| crystal | symmetry | functional | result |
|---|---|---|---|
| Eu(OH)2I | P21/m | r2SCAN+rVV10 | total magnetic moment per atom 1.03 μ_B/atom |
| Ti8Pt7Al15 | Imm2 | DFT (r2SCAN) | resistivity × MFP, worst axis 235 ×10⁻¹⁶ Ω m²; spin polarization of the current 5 % |
| monoclinic PbTcBr<sub>6</sub> | C2/m | r2SCAN+rVV10 | cell volume per atom 34.8 Å3/atom |
| trigonal Rb<sub>3</sub>Ag<sub>2</sub>HgF<sub>9</sub> | P-3m1 | DFT (r2SCAN) | D(E<sub>F</sub>) 0.093 per eV per atom |